We ran HSE on the (001) surface of CsF2 in I4/mmm (7.1 Å film) and found that its work function is 7.42 eV.
We ran r2SCAN+D3(BJ) on a neutral In vacancy (site 3 of 8) in In8Te3Se4S in P3m1 (48-atom cell, from the pure elements) and found that its defect formation energy is 3.29 eV.
When a LaAsS(010) slab in Pnma (9.8 Å film) is calculated with r²SCAN (remark: doubtful), the work function is 4.16 eV.
We ran GGA-PBEsol on L12 TbTl3 (remark: not the ground state) and found that its spin polarization P close to the Fermi level is -73.86 % and its maximum site-projected spin moment is 5.802 μ_B.
We ran r²SCAN on the (100) surface of NpCu2Ge2 in I4/mmm (6.0 Å film) and found that its theoretical electronic band gap is 0.00 eV.
We ran GGA-PBEsol on a MgPtPdGe(110) slab in F-43m (8.8 Å film) and found that its theoretical electronic band gap is 0.00 eV.
We ran r²SCAN on As substituting for S in UOS in P4/nmm (1 in 8) and found that its net μ_spin per cell is 15 μ_B and its maximum site-projected spin moment is 1.971 μ_B.
When a LaFe2AlO6(100) slab in Imm2 (8.4 Å film) is calculated with HSE, the net magnetic moment μ is 1.00 μB/atom.
When Cr substituting for vanadium (site 2 of 2) in Ta2WV3C6 in P-1 (1 in 6) is calculated with v2-sregTM, the N(E) within ~0.4 eV of EF is 0.439 states/eV per atom, the spin polarization P close to the Fermi level is 0.29 %, the net μ_spin per cell is 1.39 μ_B and the maximum site-projected spin moment is 1.888 μ_B.
We ran DFT-LDA on B substituting for S in Bi3Te2S in P-3m1 (1 in 6) (remark: doubtful) and found that its substitutional energy is 4.52 eV.
When In12SeS3 in R-3m is calculated with PET-OMat-S (machine-learned potential), the volume is 26.9 A^3/atom.
We ran BEEF-vdW on a neutral N vacancy (next to 4 Sc and 2 Zr) in Sc3ZrN4 in Cmmm (32-atom cell) and found that its N(E) within ~0.4 eV of EF is 0.207 states/eV per atom.
When Se substituting for Te (site 1 of 2) in MgCdTe2 in Pmc2_1 (12.5% Se) is calculated with EV93, the theoretical largest energy gap near the Fermi level is 1.903 eV and the theoretical E_LUMO − E_HOMO is 1.903 eV.
When a neutral Ge vacancy defect (site 8 of 12) in Ge6C in R3m (42-atom cell) is calculated with r²SCAN, the N(E) within ~0.4 eV of EF is 0.174 states/eV per atom.
When PrZnSbO in P4/nmm is calculated with MS1, the maximum site-projected spin moment is 1.955 μ_B.
When Pb substituting for Sb (5-fold site) in LaCu2Sb2 in Cmme (1 in 12) is calculated with HSE (remark: doubtful: it includes the strain energy of another functional's geometry), the substitutional energy is 0.71 eV.